| formula | symmetry | method | mean atomic volume [Å³/atom] |
|---|---|---|---|
| MgPdAuGa | F-43m | r²SCAN | 16 |
| La8FeAg2 | C2/m | r²SCAN | 31 |
| TlNiAsBr6 | P312 | r2SCAN+U+rVV10 | 31 |
| CaScNpO6 | P-31c | r²SCAN | 14 |
| SrPdSb2 | Cmcm | r2SCAN+rVV10 | 27 |
| Ca2PtAl3 | P6_3/mmc | r²SCAN | 20 |
| Mn5Ti3O16 | Cm | r2SCAN+U | 11 |
| RbBa(BF4)F2 | P1 | r²SCAN | 16 |
| CeRh6Ge4 | P-6m2 | r²SCAN | 16 |
| Cu3Cr4S8 | R3m | r²SCAN | 17 |
| HfZr2Ni9 | P4/mmm | r²SCAN | 13 |
| TlBiVBr6 | P-31c | r2SCAN+U+rVV10 | 34 |
| NaLiMoBr6 | P-31c | r2SCAN+U+rVV10 | 27 |
| LaRuPtGe2 | P4/nmm | r²SCAN | 19 |
| Ba2USbSe6 | P21/c | r2SCAN+rVV10 | 30 |
| Cs2Ac2USe6 | C2/m | r2SCAN+rVV10 | 39 |
| SrAuGe2 | Cmcm | r²SCAN | 23 |
| Ba3MoO6 | R-3 | r²SCAN | 18 |
| Rb2KTiBr6 | Pmmn | r2SCAN+U+rVV10 | 36 |
| C12H20N6O8S2Zn | C2/m | r2SCAN+rVV10 | 10 |
| In3GaBi | P2_1/m | r2SCAN+rVV10 | 27 |
| MoPt2Au | P4/mmm | r²SCAN | 16 |
| VMo2Si | P4_2/mmc | r²SCAN | 14 |
| Rh6IrCu | P4/mmm | r²SCAN | 14 |